DFT results

NbNi9Ge2 (space group P4/mmm) | r2SCAN meta-GGA (remark: metallic, and in good metals electrons carry most of the heat) | B/G: 2.25 | longitudinal sound velocity v$_L$: 6.10 km s⁻¹ | transverse elastic wave velocity v$_t$: 3.22 km s⁻¹ | average sound velocity: 3.60 km s⁻¹ | characteristic Debye temperature Θ: 476 K | lower limit of lattice thermal conductivity: 1.4 W/m·K
CaGa4Al2 (space group Cmcm) | r2SCAN meta-GGA | mean ε2 over 800–2500 nm (interband only, no Drude term): 22
BaCe(AsO$_4$)$_2$ (space group P$\bar{3}$) | HSE06 hybrid DFT | computed band gap E$_g$: 3.39 eV
TiPtIn (space group P$\bar{6}$2m) | r2SCAN meta-GGA | ΔE$_f$: -0.69 eV/atom
RhPdPt (space group P3m1) | r2SCAN meta-GGA | K$_0$: 204 GPa
Ta$_4$Mn$_5$Al (space group P4/mmm) | r2SCAN meta-GGA | average volume per atom: 14.5 Å3/atom
Ca$_4$Cu$_3$Al (space group Pmm2) | r2SCAN meta-GGA | unscreened Drude plasma frequency ħω_p: 4.00 eV | lowest bare plasma energy over all polarisations: 2.98 eV | lowest volume plasmon energy E$_p$: 10.50 eV | plasmonic quality factor −ε$_1$/ε$_2$ at 633 nm: 1.1 | percentage of solar radiation absorbed by an opaque slab: 30 % | visible light transmittance of a 10 nm film: 45 %
K$_3$LiNiO$_4$ (space group C2/c) | r²SCAN+U | μ$_{0M}$: 0.17 T